According to transition-state theory on ωB97M-V//r2SCAN+rVV10, the reaction O-H* + CrO2Cl2 → O-CrO2Cl* + HCl (first ligand exchange) on α-cristobalite SiO2(101) with 4.9 single silanols per nm² (1.63 nm² cell) (remark: r2SCAN+rVV10 missed its lab check on barriers) has a decadic logarithm of the rate per available site in 1/s, from the gas phase over the barrier, at 1 Torr and 100 °C of -5.0, a decadic logarithm of the rate per available site in 1/s, from the gas phase over the barrier, at 1 Torr and 200 °C of -3.9, a decadic logarithm of the rate per available site in 1/s, from the gas phase over the barrier, at 1 Torr and 300 °C of -3.2, a decadic logarithm of the rate per available site in 1/s, from the gas phase over the barrier, at 1 Torr and 400 °C of -2.7, a log10(k/s⁻¹) from the adsorbed state at 100 °C of 1.8 and a log10(k/s⁻¹) from the adsorbed state at 200 °C of 3.8.
At the transition-state theory on rev-vdW-DF2//r2SCAN+rVV10 level, the reaction Ge-H* + GaMe3 → Ge-GaMe2* + CH4 (ligand exchange on a hydrogen-ended surface) on Ge(100)-(2×1)-H with singly H-terminated dimer atoms (1.28 nm² cell) (remark: not checked against measurements) shows a decadic logarithm of the rate per available site in 1/s, from the gas phase over the barrier, at 1 Torr and 100 °C of -5.6, a decadic logarithm of the rate per available site in 1/s, from the gas phase over the barrier, at 1 Torr and 200 °C of -4.4, a decadic logarithm of the rate per available site in 1/s, from the gas phase over the barrier, at 1 Torr and 300 °C of -3.6, a decadic logarithm of the rate per available site in 1/s, from the gas phase over the barrier, at 1 Torr and 400 °C of -3.0, a log10(k/s⁻¹) from the adsorbed state at 100 °C of 1.7 and a log10(k/s⁻¹) from the adsorbed state at 200 °C of 4.0.